Cs7O (P-6m2), r2SCAN structure by PBEsol + Boltzmann transport with a constant relaxation time (remark: the same calculation in r2SCAN missed its lab check on Hall coefficients for a constant mean free path) → ordinary weak-field Hall coefficient at 295 K (negative if electron-like) (field along a) -22.9 ×10⁻¹⁰ m³/C, ordinary weak-field Hall coefficient at 295 K (negative if electron-like) (field along c) -7.15 ×10⁻¹⁰ m³/C, ordinary weak-field Hall coefficient at 295 K (negative if electron-like) (averaged over directions) -17.7 ×10⁻¹⁰ m³/C
amorphous Ga2O3, Ga atom (neighbours O at 1.88, 1.89, 1.95, 1.98 and 2.04 Å; nearest metal Ga at 2.84 Å; 3.56 Å from the defect) at an O vacancy (charge +1; the missing O was bonded to 3 Ga; nearest metals Ga at 1.8 Å, Ga at 1.8 Å, Ga at 1.9 Å, Ga at 3.4 Å and Ga at 3.5 Å) by LAK on r²SCAN geometries (remark: a learned potential made the glass; this form is never the stable one in HSE06) → net s spin on the atom (in its PAW sphere) 0.002 electrons, net p spin on the atom (in its PAW sphere) 0.002 electrons, net d spin on the atom (in its PAW sphere) 0.001 electrons